{"compound": "HfPd14Ag", "space_group": "P4/mmm, no. 123", "system": "neutral V_Pd center (site 3 of 5), cell size N_atoms = 32", "method": "r2SCAN+SOC", "density of states within about 0.4 eV of the Fermi level [states/eV per atom]": 1.065}
{"compound": "delafossite PtCoO2", "system": "Pb_Co center, 1/7 substitution", "method": "LDA", "density of states within about 0.4 eV of the Fermi level [states/eV per atom]": 0.384}
{"compound": "SrZn2Al6", "space_group": "P4/mmm, no. 123", "system": "neutral V_Zn center, cell size N_atoms = 36", "method": "HSE03", "density of states within about 0.4 eV of the Fermi level [states/eV per atom]": 0.376}
{"compound": "Ti12AgZn3", "space_group": "P4/mmm, no. 123", "system": "Ga_Zn center (site 1 of 2), 1/6 substitution", "method": "PBEsol", "density of states within about 0.4 eV of the Fermi level [states/eV per atom]": 1.262}
{"compound": "ScSbS", "space_group": "P4/nmm, no. 129", "method": "r2SCAN", "remark": "doubtful", "density of states within about 0.4 eV of the Fermi level [states/eV per atom]": 0.060}
{"compound": "Ag5ZnSb", "space_group": "P4/mmm", "system": "Li substituting for Zn, 1 in 4", "method": "r2SCAN", "density of states within about 0.4 eV of the Fermi level [states/eV per atom]": 0.346}
{"compound": "W3Mo", "space_group": "P4/mmm, no. 123", "system": "neutral Mo_W center (next to 4 Mo and 4 W), cell size N_atoms = 32", "method": "r2SCAN+rVV10", "density of states within about 0.4 eV of the Fermi level [states/eV per atom]": 0.462}
{"compound": "Nb2W2S5Se3", "space_group": "P1, no. 1", "method": "GFN1-xTB (tight binding)", "remark": "doubtful: it relaxed to a cell whose proportions differ from the given one's by over 8%", "density of states within about 0.4 eV of the Fermi level [states/eV per atom]": 0.548}
{"compound": "HfCoAl", "space_group": "P31m, no. 157", "system": "Zn_Co center (9-fold site), 1/9 substitution", "method": "r2SCAN+rVV10", "density of states within about 0.4 eV of the Fermi level [states/eV per atom]": 0.590}
{"compound": "SrIrIn4", "space_group": "Pmma, no. 51", "method": "optB88-vdW", "density of states within about 0.4 eV of the Fermi level [states/eV per atom]": 0.307}
{"compound": "MgLaNi4", "space_group": "F-43m, no. 216", "system": "neutral V_Mg center, cell size N_atoms = 24", "method": "PBEsol", "density of states within about 0.4 eV of the Fermi level [states/eV per atom]": 0.887}
{"compound": "Fe3Te4", "space_group": "R-3, no. 148", "system": "Cl_Te center (3-fold site), 1/16 substitution", "method": "r2SCAN+rVV10", "density of states within about 0.4 eV of the Fermi level [states/eV per atom]": 0.564, "spin polarisation near the Fermi level [%]": 7.64, "net spin moment of the cell [μB]": 29.5, "largest spin moment on one atom [μB]": 2.862}
{"compound": "Hf3Si2", "space_group": "P4/mbm, no. 127", "method": "MS2", "density of states within about 0.4 eV of the Fermi level [states/eV per atom]": 0.659}
{"compound": "PdTe2", "space_group": "P-3m1, no. 164", "system": "Se_Te center, 1/36 substitution", "method": "optB88-vdW", "density of states within about 0.4 eV of the Fermi level [states/eV per atom]": 0.489}
{"compound": "Y2ZnAl", "space_group": "Fm-3m", "system": "Mg substituting for Zn, 1 in 8", "method": "PBEsol", "density of states within about 0.4 eV of the Fermi level [states/eV per atom]": 0.652}
{"compound": "ZrNi2Ge3", "space_group": "I4/mmm, no. 139", "method": "vdW-DF3-opt2", "density of states within about 0.4 eV of the Fermi level [states/eV per atom]": 0.415}
{"compound": "SrIn4Ga3", "space_group": "P4/mmm, no. 123", "system": "Tl_Ga center (5-fold site), 1/12 substitution", "method": "r2SCAN", "density of states within about 0.4 eV of the Fermi level [states/eV per atom]": 0.320}
{"compound": "HfSTe", "space_group": "P2_1/m, no. 11", "system": "neutral V_Hf center, cell size N_atoms = 24", "method": "rVV10", "density of states within about 0.4 eV of the Fermi level [states/eV per atom]": 0.070}
{"compound": "V4PdS8", "space_group": "I-4m2, no. 119", "system": "neutral Vac_S center (3-fold site), cell size N_atoms = 26", "method": "PBEsol", "remark": "doubtful: the cell, or its vacuum, may be too small for this result", "density of states within about 0.4 eV of the Fermi level [states/eV per atom]": 0.688}
{"compound": "Sr2Zn5Ge3", "space_group": "Cmm2, no. 35", "system": "Al_Zn center (next to 1 Ge and 4 Zn), 1/15 substitution", "method": "r2SCAN", "density of states within about 0.4 eV of the Fermi level [states/eV per atom]": 0.220}
{"compound": "Co2HfSi2", "space_group": "I4/mmm, no. 139", "method": "vdW-DF-C09", "density of states within about 0.4 eV of the Fermi level [states/eV per atom]": 0.556}
{"compound": "SrCo2Ga2", "space_group": "I4/mmm, no. 139", "system": "neutral Co_Ga center, cell size N_atoms = 25", "method": "HSE06", "density of states within about 0.4 eV of the Fermi level [states/eV per atom]": 0.335, "spin polarisation near the Fermi level [%]": 10.25, "net spin moment of the cell [μB]": 17.94, "largest spin moment on one atom [μB]": 1.930}
{"compound": "Fe3Sn", "space_group": "P63/mmc", "system": "Ga substituting for Fe, 1 in 18", "method": "PBEsol", "density of states within about 0.4 eV of the Fermi level [states/eV per atom]": 0.829, "spin polarisation near the Fermi level [%]": -26.51, "net spin moment of the cell [μB]": 37.19, "largest spin moment on one atom [μB]": 2.318}
{"compound": "B2 NiMn", "space_group": "Pm-3m", "system": "Bi substituting for Ni, 1 in 16", "method": "r2SCAN", "density of states within about 0.4 eV of the Fermi level [states/eV per atom]": 0.519, "spin polarisation near the Fermi level [%]": -38.65, "net spin moment of the cell [μB]": 75.33, "largest spin moment on one atom [μB]": 3.898}
{"compound": "Au6CuIn3", "space_group": "R-3, no. 148", "system": "Ga_Au center (next to 5 Au, 1 Cu and 5 In), 1/24 substitution", "method": "HSE06", "density of states within about 0.4 eV of the Fermi level [states/eV per atom]": 0.262}
{"compound": "beta-Pt2Si", "system": "Ni_Pt center (11-fold site), with 8.33% nickel", "method": "PBEsol", "density of states within about 0.4 eV of the Fermi level [states/eV per atom]": 0.225}
{"compound": "Ru5Ni2Al7", "space_group": "P4/mmm, no. 123", "system": "Co_Ru center (next to 8 Al, 2 Ni and 4 Ru), with 10% cobalt", "method": "r2SCAN", "density of states within about 0.4 eV of the Fermi level [states/eV per atom]": 0.497}
{"compound": "HfZrV4", "space_group": "F-43m", "system": "neutral Hf-on-V antisite, 24-atom cell", "method": "r2SCAN", "density of states within about 0.4 eV of the Fermi level [states/eV per atom]": 1.756}
{"compound": "CaPd2Sb", "space_group": "Pnma, no. 62", "system": "Zr_Ca center, 1/8 substitution", "method": "r2SCAN-L", "density of states within about 0.4 eV of the Fermi level [states/eV per atom]": 0.344}
{"compound": "MgLa4Zn3", "space_group": "Pmmm, no. 47", "system": "Hf_La center (next to 6 La, 2 Mg and 6 Zn), 1/16 substitution", "method": "vdW-DF3-opt1", "density of states within about 0.4 eV of the Fermi level [states/eV per atom]": 0.956}
{"compound": "NbMoAlC", "space_group": "P63mc", "method": "r2SCAN+rVV10", "density of states within about 0.4 eV of the Fermi level [states/eV per atom]": 0.428}
{"compound": "Lu4B3C4", "space_group": "P2/m, no. 10", "system": "N_C center (site 2 of 2), 1/16 substitution", "method": "PBEsol", "density of states within about 0.4 eV of the Fermi level [states/eV per atom]": 0.215}